DFT results

We ran DFT-r2SCAN on AlBNP [R3m] and found that its unit-cell edge length a is 3.152 angstrom, its lattice constant c is 31.91 angstrom, its calculated density is 3.005 g/cc and its ⟨d_NN⟩ is 1.899 angstrom.
We ran DFT-PBE on Ga3Al3NAs5 [Pmm2] (-1.6% biaxial strain in the (001) plane) and found that its unit-cell edge length a is 3.870 angstrom, its unit cell dimension b is 3.870 angstrom, its lattice constant c is 16.77 angstrom, its calculated density is 4.488 g/cc, its ⟨d_NN⟩ is 2.367 angstrom and its shortest Ga–X distance (X in the first shell) is 2.154 angstrom.
We ran DFT-PBE on Au3 Pd1 Sn2 [C2/m, no. 12] (+0.75% isotropic strain within the (001) plane) and found that its unit-cell edge length a is 14.43 angstrom, its unit cell dimension b is 3.495 angstrom, its lattice constant c is 10.21 angstrom, its calculated density is 12.26 g/cc, its ⟨d_NN⟩ is 2.780 angstrom and its shortest Pd–X distance (X in the first shell) is 2.779 angstrom.
When Al2 Ga3 N6 Sc1 [P31m, no. 157] (+1% isotropic strain within the (0001) plane) is calculated with DFT-PBEsol, the unit-cell edge length a is 5.639 angstrom, the lattice constant c is 5.066 angstrom, the calculated density is 4.667 g/cc, the ⟨d_NN⟩ is 1.935 angstrom, the shortest Al–X distance (X in the first shell) is 1.892 angstrom and the d_max from Al to its first coordination shell is 1.903 angstrom.
We ran DFT-PBEsol on Al1 B4 In1 Mn4 [Cmmm, no. 65] (FM ordering) and found that its unit-cell edge length a is 2.853 angstrom, its unit cell dimension b is 11.85 angstrom, its lattice constant c is 5.673 angstrom, its calculated density is 7.011 g/cc and its ⟨d_NN⟩ is 2.022 angstrom.
We ran DFT (LDA) on Fe6 Ga6 Hf1 [Immm, no. 71] and found that its unit-cell edge length a is 4.863 angstrom, its unit cell dimension b is 8.113 angstrom, its lattice constant c is 8.362 angstrom, its calculated density is 9.381 g/cc, its ⟨d_NN⟩ is 2.467 angstrom and its shortest Fe–X distance (X in the first shell) is 2.419 angstrom.
We ran DFT-PBEsol on indium orthoniobate [P4̄m2, no. 115] (P = 4 GPa) and found that its unit-cell edge length a is 3.488 angstrom, its lattice constant c is 5.383 angstrom, its calculated density is 6.892 g/cc, its ⟨d_NN⟩ is 2.013 angstrom, its shortest Nb–X distance (X in the first shell) is 1.948 angstrom and its d_max from Nb to its first coordination shell is 1.948 angstrom.
When Ge1 O8 Si2 Sn1 [Pm, no. 6] is calculated with DFT-r2SCAN, the unit-cell edge length a is 4.355 angstrom, the unit cell dimension b is 2.863 angstrom, the lattice constant c is 8.863 angstrom, the calculated density is 5.643 g/cc, the ⟨d_NN⟩ is 1.829 angstrom and the β angle of the conventional unit cell is 90.11 deg.